Formula  Symmetry  Case  Method  Result
Ta$_4$AlC$_3$  P6$_3$/mmc  Au-for-Ta substitution ($\mathrm{Au_{Ta}}$) (6-fold site), 3.12% Au substitution  r2SCAN-L  DOS near E$_F$ (about ±0.4 eV) 0.294 states/eV per atom
MnRh3Zn4  P4/mmm  -  DFT (PBEsol)  DOS near E$_F$ (about ±0.4 eV) 0.597 states/eV per atom; spin polarization near the Fermi level -15.41 %; largest atomic spin magnetic moment 3.192 μB
AsP  P21/m  Pb substituting for As, 1 in 16  r2SCAN+D3(BJ)  DOS near E$_F$ (about ±0.4 eV) 0.119 states/eV per atom
Zr$_2$TaGe$_2$  P4/mbm  neutral Ta vacancy ($\mathrm{V_{Ta}}$), 40-atom simulation cell  r2SCAN+D3(BJ)  DOS near E$_F$ (about ±0.4 eV) 0.477 states/eV per atom